{"compound": "BN (boron nitride)", "space_group": "F-43m", "system": "Si_B-C_N complex, charge 0, atom: Si with 1 C at 1.69 Å and 3 N at 1.70 Å, part of the defect", "method": "r2SCAN", "Bader charge of Si (ground state) [e]": 3.01}
{"compound": "Pt (platinum)", "space_group": "Fm-3m", "system": "substitutional Rh on the Pt site at the (111) intrinsic stacking fault", "method": "RPBE on r2SCAN geometries", "remark": "not checked against measurements; this method finds another magnetic state", "segregation energy (on the site nearest the fault plane, negative if bound) [eV]": 0.019, "segregation energy (on the lowest site near the fault, negative if bound) [eV]": -0.014}
{"compound": "surface reaction Ru(chd)(CO)3* -> Ru(cyclo[CH2CHCHCHCHCH])(CO)3* + H* on the (10-15) surface of Ru precovered with 5.9 CO per nm²", "system": "1.69 nm² cell, chd: 1,3-cyclohexadiene", "method": "harmonic transition-state theory on rev-vdW-DF2", "remark": "this method missed its lab check on clean surfaces' barriers; the barrier may be far too high, as the path may not begin at the reactant's lowest pose", "log10 of the forward rate constant in s⁻¹ (200 °C)": -1.9, "log10 of the forward rate constant in s⁻¹ (300 °C)": 0.8, "log10 of the forward rate constant in s⁻¹ (400 °C)": 2.7}
{"compound": "rutile titanium dioxide", "space_group": "P42/mnm", "system": "point defect Ir_Ti, charge +3, spin 1, about D2h symmetry, nucleus: O with 1 Ir at 1.89 Å and 2 Ti at 2.10 Å, 1.89 Å from the atom with the most spin, mean of 2 alike", "method": "r2SCAN on HSE06 geometries", "remark": "the ground state is unsure", "quadrupole coupling eQVzz/h of ¹⁷O [MHz]": 3.37, "net spin on the atom (in its Voronoi cell) [electrons]": -0.041}
{"compound": "reaction Ru(C6H6)(chd)* → Ru(chd)* + C6H6* on Al-terminated RuAl(100) precovered with 6.2 CH3 per nm²", "system": "1.61 nm² cell, chd: 1,3-cyclohexadiene", "method": "harmonic transition-state theory on RPBE//rev-vdW-DF2", "remark": "may be too fast, as any rise to the separated fragments isn't counted", "log10 of the reaction probability per collision from the gas (300 °C, if the layer doesn't block it)": -35.9}
{"compound": "amorphous InGaZnO4 of low density (4.75 g/cm³)", "system": "O atom (bonded to 3 In; 3.38 Å from the defect) at an O vacancy with one H 3.0 Å away (charge -1; as H on metal; the missing O was bonded to 2 In and 1 Zn; the metals nearest to the vacant site are In at 1.4 Å, In at 2.4 Å, Zn at 2.6 Å, Ga at 3.1 Å and In at 3.7 Å)", "method": "HSE06 on r2SCAN geometries", "remark": "such values missed their lab check; a learned potential made the glass; metals trap two of the electrons, and in HSE06 such forms are almost never as stable as charge +1", "quadrupole coupling C_Q of ¹⁷O [MHz]": 6.03}
{"compound": "rhombohedral lanthanum aluminate", "system": "point defect Cr_Al, net spin 2 μB at charge +1 and 3 μB at charge 0", "method": "DD-r2SCAN", "remark": "the carrier changes its orbital on the way; such barriers missed their lab check, and real ones can be far lower", "Marcus capture barrier (hole capture at charge 0) [eV]": 0.08}
{"compound": "the reaction SiBr2CH3* → CH3* + SiBr2* on Si-terminated HfSi(210) (axes b < c < a)", "method": "optB88-vdW//rev-vdW-DF2", "remark": "the same calculation in rev-vdW-DF2 missed its lab check", "activation barrier from the adsorbed reactant [eV]": 1.39}